DFT results

reaction Ru(EtCp)(dmpd)* + O* → Ru(CH3C(CH)CHC(CH2)CH3)(EtCp)* + OH* on Ru(10-15) precovered with 5.9 O per nm², 1.69 nm² cell, dmpd: 2,4-dimethylpentadienyl by rev-vdW-DF2 (remark: the barrier may be far too high, as the path may not begin at the reactant's lowest pose; the layer rearranges into a higher form than its reference, and a lower one may exist; the search may have missed a lower arrangement of the layer) => d_TS(C-H), breaking bond 1.36 Å, H-O bond length in the transition state (forming bond) 1.22 Å, imaginary frequency of the transition state (magnitude, rigid slab) 1196 cm⁻¹, Bader charge on the adsorbate in the transition state (net) -0.67 e, zero-point vibrational energy correction to the forward reaction barrier -0.18 eV